When the barium vanadium selenide BaVSe₃ (P6₃/mmc) (spins ferromagnetic) is calculated with DFT-LDA, the E_f is -1.24 eV atom⁻¹.

We ran DFT (PBEsol) on ordered SnSe₀.₅Te₀.₅ (R-3m) (at 6 GPa) and found that its relative volume change is -9.122 %.

When hcp Ag (started as hcp) is calculated with DFT (PBEsol), the DOS near EF (about ±0.2 eV) is 0.285 states/eV per atom, the isotropically averaged Drude plasma energy is 9.065 eV, the ħω_p,ab is 9.046 eV, the intraband plasma energy for polarisation parallel to the c axis is 9.102 eV, the (ρλ)_avg over directions is 8.212 10⁻¹⁶ Ω m² and the bulk resistivity × MFP, basal plane is 8.003 10⁻¹⁶ Ω m². When Ag (Fm-3m) is measured, the plasma energy is 8.81 eV, the plasma energy is 9.1 eV (Drude model parameter) and the plasma energy is 9.2 eV (optical constants).

When the potassium magnesium arsenide KMgAs (P6₃mc) is calculated with DFT (PBEsol), the density ρ is 2.364 g cm⁻³, the average distance from each atom to its closest neighbor is 2.857 Å, the lattice parameter along the a axis is 4.469 Å, the length of lattice vector c is 11.23 Å and the avg. NN distance at the Mg site (3 neighbors) is 2.596 Å.

We ran DFT (PBE) on the cesium rubidium chloride Cs₂RbCl₃ (I4/mmm) and found that its lowest optical phonon frequency at Γ (imaginary shown as negative) is 27.82 cm⁻¹ and its mean high-frequency relative permittivity is 2.338.

When the strontium niobium zirconium oxide Sr₂NbZrO₆ (P4/mmm) is calculated with PBE+U, the lowest optical phonon frequency at Γ (imaginary shown as negative) is 27.21 cm⁻¹.

When TiFeO3 (R3c) is calculated with DFT (PBEsol) (remark: not the ground state), the maximum atom-resolved spin moment is 3.820 μB. Experimentally, TiFeO3 (R-3) has an ordered moment of 4 μB (for Fe, approximate, neutron diffraction).

When Ga₃AsP₂O₁₂ (C2) (+1.6% biaxial strain in the (001) plane) is calculated with DFT (PBEsol), the me* is 0.60 m0.